{"compound": "CaB12H12", "space_group": "C2/c", "system": "electrons", "method": "r2SCAN with spin–orbit coupling", "thermopower at 300 K for a doping level of 1e+21 cm⁻³ [μV K⁻¹]": -27}
{"compound": "kagome CoSn", "method": "r2SCAN meta-GGA", "largest sphere-integrated spin magnetic moment [Bohr magnetons]": 1.11}
{"compound": "TiMnRhAl", "space_group": "I-4m2", "method": "r2SCAN meta-GGA", "slowest magnon speed [km/s]": 34}
{"compound": "Mn2IrGa", "space_group": "P4/mmm", "system": "193Ir Mössbauer spectrum", "method": "r2SCAN meta-GGA", "quadrupole splitting (QS) at the Ir site [mm/s]": -3.72, "electric field gradient (EFG) Vzz at iridium nuclei [×10²¹ V/m²]": -24.1, "Ir quadrupolar asymmetry parameter ηQ": 0.00}
{"compound": "ZrFeAs2", "space_group": "P4/nmm", "method": "r2SCAN with spin–orbit coupling", "anisotropy constant K [MJ/m³]": -0.83, "E_MCA [meV per magnetic atom]": -0.35}
{"compound": "A-site-ordered spinel CuInCr4Se8", "system": "neutral Va_Cr defect, in the chromium-rich limit", "method": "r2SCAN meta-GGA", "formation energy without structural relaxation [eV]": 3.89}
{"compound": "Li2BiIrO6", "space_group": "R3", "method": "r2SCAN meta-GGA", "electric field gradient (EFG) Vzz at iridium nuclei [×10²¹ V/m²]": 2.74, "Ir quadrupolar asymmetry parameter ηQ": 0.00}
{"compound": "Ba3CuGa3", "space_group": "C2/m", "method": "r2SCAN meta-GGA", "electric field gradient (EFG) Vzz at copper nuclei [×10²¹ V/m²]": 3.43, "Cu quadrupolar asymmetry parameter ηQ": 0.84, "Cu quadrupolar coupling constant CQ (absolute value) [MHz]": 18.3, "highest pure quadrupole resonance frequency of copper [MHz]": 10.1}
{"compound": "Nb2Co3Rh3", "space_group": "Pmmm", "method": "r2SCAN with spin–orbit coupling", "Nb orbital magnetic moment (spin quantization axis along c) [Bohr magnetons]": -0.004}
{"compound": "Cs3Nd2BiSe6", "space_group": "C2/m", "method": "HSE06 hybrid DFT", "remark": "4f levels left out", "computed Eg^SOC [eV]": 2.68, "computed min. direct gap (incl. SOC) [eV]": 2.73}
{"compound": "Fe4Rh", "space_group": "R-3m", "method": "r2SCAN with spin–orbit coupling", "Rh orbital magnetic moment (spin quantization axis along c) [Bohr magnetons]": 0.060, "orbital moment per Rh atom (M ∥ a) [Bohr magnetons]": 0.060}
{"compound": "Co2GaGe", "space_group": "P4/mmm", "method": "r2SCAN with spin–orbit coupling", "Co orbital magnetic moment (spin quantization axis along c) [Bohr magnetons]": 0.026}
{"compound": "V6MnRu", "space_group": "Amm2", "method": "r2SCAN meta-GGA", "second-order elastic constant C44 [GPa]": 34.1, "second-order elastic constant C66 [GPa]": 36.5}
{"compound": "PdAu", "space_group": "C2/m", "system": "197Au Mössbauer spectrum", "method": "r2SCAN meta-GGA", "quadrupole splitting (QS) at the Au site [mm/s]": -0.11, "electric field gradient (EFG) Vzz at gold nuclei [×10²¹ V/m²]": -0.92, "Au quadrupolar asymmetry parameter ηQ": 0.82}
{"compound": "ScNi2Sb2", "space_group": "P4/nmm", "method": "r2SCAN meta-GGA", "real part ε1 of the complex permittivity for 633 nm light": -0.92}
{"compound": "BaSO4", "space_group": "Pnma", "system": "at 300 K", "method": "r2SCAN meta-GGA", "thermal-conductivity-weighted median phonon lifetime [ps]": 2.6}
{"compound": "Pt2O3F2", "space_group": "P-1", "method": "r2SCAN meta-GGA", "second-order elastic constant C26 [GPa]": 3.1, "second-order elastic constant C36 [GPa]": -10.9}
{"compound": "Sr3GeO5", "space_group": "P4/ncc", "system": "Sb_Ge defect, growth conditions most conducive to defect formation", "method": "r2SCAN with HSE06 band edges", "remark": "further charges may be stable", "defect formation energy E^f for a mid-gap Fermi level [eV]": 1.65}
{"compound": "Ca2Ir2B", "space_group": "Immm", "method": "r2SCAN meta-GGA", "Ir quadrupolar coupling constant CQ (absolute value) [MHz]": 607, "highest pure quadrupole resonance frequency of iridium [MHz]": 347, "B quadrupolar asymmetry parameter ηQ": 0.16}
{"compound": "VNi9Al2", "space_group": "P4/mmm", "method": "r2SCAN meta-GGA", "⟨μ_spin(V)⟩ including induced moments [Bohr magnetons]": 0.15}
{"compound": "BaSr3Ca3", "space_group": "R-3", "method": "r2SCAN meta-GGA", "number of electrons in occupied 5p states per Ba atom": 6.0, "barycentre of the filled part of the Ba 5p band referenced to the Fermi energy [eV]": -14.59}
{"compound": "Sb4S3", "space_group": "R-3m", "method": "HSE06 with spin–orbit coupling", "undoped Seebeck coefficient at 900 K in the density-of-states scattering model [μV K⁻¹]": 1}
{"compound": "Ba2Au2Sn", "space_group": "C2/c", "system": "Mössbauer signal from 197Au nuclei", "method": "r2SCAN meta-GGA", "quadrupole splitting (QS) at the Au site [mm/s]": 4.78, "electric field gradient (EFG) Vzz at gold nuclei [×10²¹ V/m²]": 43.6, "Au quadrupolar asymmetry parameter ηQ": 0.46}
{"compound": "Al17O21N3", "space_group": "P1", "system": "C on O's site, site 1a at 0.15 0.9 0.17", "method": "r2SCAN with HSE06 band edges", "remark": "further charges may be stable", "(-/2-) thermodynamic transition level above the valence band edge [eV]": 3.65, "(-/2-) thermodynamic transition level below the conduction band edge [eV]": 2.22}